Computed values

Formula; Symmetry; Case; Method; Third-order anharmonic force in classically sampled thermal configurations as a percent of the harmonic force; Four-phonon share of heat-carrying phonon scattering in per cent; Percentage of κ_lat carried by phonon coherences
P-gold(I) bromide; -; 300 K; r2SCAN+rVV10; 27; 27; 11
CsScGeS₃; P2₁/m; 600 K; r2SCAN+rVV10; 28; 14; 22
BaGaAlSe4; P4/nbm; at 300 K; r2SCAN+rVV10; 18; 7; 4
Mo2O3; R-3c; at 600 K; r2SCAN+U; 22; 5; 3
Rb₂AgPS₄; P1̄; 300 K; r2SCAN+rVV10; 21; 22; 29
distrontium rhodate (Sr₂RhO₄); I4₁/acd; 600 K; r2SCAN; 25; 21; 28
Cu₂ZnSiTeS₃; Cm; 300 K; r2SCAN; 20; 13; 2
lithium barium orthosilicate (Li₂BaSiO₄); P6₃cm; 300 K; r2SCAN; 16; 12; 44